Calculated properties

w-Al0.67Sc0.33N with 18.8% Si and 6.25% compensating vacancies on the cation sublattice, no applied stress, one SQS realization with cell contents Al20Sc16Si9N48; DFT-HSE06; clamped static relative permittivity perpendicular to the c axis 9.73; εzz (static, z ∥ c) at constant strain 15.11
monoclinic zirconia (P2_1/c), lanthanum replacing zirconium, charge 0, spin 1/2, about C1 symmetry, nucleus: Zr with 7 O at 2.03 to 2.47 Å, 2.05 Å from the atom with the most spin; DFT-HSE06 (remark: a lower, rearranged state exists); ⁹¹Zr nuclear quadrupole coupling constant (NQCC) 28.7 MHz; EFG asymmetry parameter η 0.63; integrated spin magnetization in the atom's Voronoi volume -0.016 electrons; Ns↑ − Ns↓ in the atom's PAW sphere -0.003 electrons; PAW-sphere p spin population of the atom -0.001 electrons; atomic d spin population ρd (PAW sphere) -0.012 electrons
aqueous conversion of [CoF4(OH)(H2O)]²⁻ (octahedral, singlet) to [CoF4(OH)]²⁻ (trigonal bipyramidal, quintet), reaction balanced with liquid water; PBE0-D3(BJ)/SMD//B3LYP-D4 with no outer waters (remark: not checked against measurements); change in standard Gibbs free energy at 25 °C -69.9 kJ mol⁻¹
a-GaZnO (Ga:Zn = 1:2), O atom (neighbours Ga at 1.86 Å (which has 4 O), Zn at 1.92 Å (4 O), Zn at 2.15 Å (4 O), Zn at 2.27 Å (4 O); 2.61 Å from the defect) at an O vacancy (charge +1; the missing O was bonded to 4 Zn; nearest metals Zn at 1.7 Å, Zn at 2.1 Å, Zn at 2.1 Å, Zn at 2.6 Å and Zn at 3.2 Å); LAK on r2SCAN geometries (remark: not checked against measurements; a learned potential made the glass; this form is never the stable one in HSE06); oxygen-17 isotropic hyperfine coupling (HFC) -92.0 MHz; ¹⁷O hyperfine coupling Axx (smallest-magnitude principal value) -85.0 MHz; ¹⁷O hyperfine coupling Ayy (intermediate-magnitude principal value) -85.0 MHz; ¹⁷O hyperfine coupling Azz (largest-magnitude principal value) -105 MHz
bare Cu(111) surface, reaction HCOOH → CHO2* + H* (by C-H scission), in-plane cell area 0.88 nm², pressure of the gas 10 Pa; transition-state theory on rev-vdW-DF2//r2SCAN+rVV10 (remark: this method missed its lab check on sticking probabilities; assumes that the H is carried off; with estimated vibrations); log10 of the net rate per site in s⁻¹ at 150 °C, for this reaction in the absence of competing ones -6.8; log10 of the net rate per site in s⁻¹ at 250 °C, for this reaction in the absence of competing ones -5.3; log10 of the net rate per site in s⁻¹ at 350 °C, for this reaction in the absence of competing ones -4.2; log10 of the net rate per site in s⁻¹ at 450 °C, for this reaction in the absence of competing ones -3.4
the gas-phase dissociative electron attachment e⁻ + AlMe(PH3) → Al(PH3)⁻ + CH3; PBE0-D3(BJ)//ωB97X-D3(BJ) (remark: not checked against measurements); 0 K thermochemical threshold energy 2.10 eV
silicon carbide (P6_3mc), Ga_Si at the Si core of the basal-plane 30° Shockley partial dislocation, 4H polytype, Burgers vector 1/3⟨1-100⟩, line along ⟨11-20⟩, glide plane (0001), core structure: glide set, with its core atoms paired along the line, one defect per 12.3 Å of line; DFT-r2SCAN; nearest-neighbor distance of Ga at the dislocation core, charge state -1 2.02 Å; Löwdin charge on Ga at the dislocation core in charge state -1 0.57 e; distance r from the core center, most stable site, charge state -1 2.7 Å; excess Voronoi cell volume in the defect-free core at its preferred segregation site (charge state -1) 4.3 %
MgF2(110) surface, reaction MgBr* + F* + HBr(g) → MgBr2* + HF(g) at a top Mg atom (originally bonded to 5 F), A = 1.58 nm² per surface cell; r2SCAN+rVV10 (remark: not checked against measurements; a state may be metastable); reaction energy of ligand uptake 0.32 eV
aqueous [Bi(HO2)2(H2O2)(OH)], distorted seesaw, singlet, ligand bound by 2 O and 1 OH, protonated at O ×3 and coordinated O; ligand, in any protonation state: peroxide; B3LYP-D4/C-PCM with no outer waters; Bi–ligand bond length (O donor) 2.192 Å; bond length from Bi to the ligand's OH 2.880 Å; bond length R(Bi–OH) 2.152 Å
Ga/Cl co-substituted rutile TiO2 (1 Ti-site Ga and 1 O-site Cl per 8 f.u.), T = 0 K, single domain, strain fixed at the zero-stress geometry, most favorable configuration found, SG Cm, ideal rutile cell axes, a ≤ b; r2SCAN+rVV10 with PBEsol's Born charges and ε∞ (remark: this method missed its lab check; the cell is polar, so this may be a frozen ferroelectric's response; undoped rutile TiO2 comes out much too soft); effective k value along b over ±1 MV/cm 64.7; field-induced polarization at 1 MV/cm along the b axis, for the stiffer field polarity 5.45 μC cm⁻²; energy-storage density W at E = 1 MV/cm (E ∥ b, stiffer polarity) 2.58 J/cm³; b-axis polarization induced by a 1 MV/cm field of the softer polarity 5.82 μC cm⁻²; b-axis energy storage density (ESD) at 1 MV/cm in the softer sense 2.80 J/cm³
amorphous SiO2 with 4.1 OH per nm², reaction C6H15OSi* + H* → C6H16OSi at a full inhibitor layer of (tert-butyl)(dimethylamino)dimethylsilane (bound by SiMe2(tBu)(NMe2) + H* → SiC6H15* + C2H7N; 2.1 per nm²), 1.45 nm² cell; rev-vdW-DF2//r2SCAN+rVV10 (remark: r2SCAN+rVV10 missed its lab check on layers' densities and losses; one patch of a glass that a learned potential made; the products lie above the transition state; the slab has a lower form); Ea 1.25 eV
amorphous InGaZnO4 of low density (5.53 g/cm³), O atom (bonded to 2 In and 2 Zn at 1.89 to 2.21 Å), defect-free, quenched sample 5; LAK on r2SCAN geometries (remark: such values missed their lab check; a learned potential made the glass); nuclear quadrupole coupling constant C_Q of ¹⁷O 1.62 MHz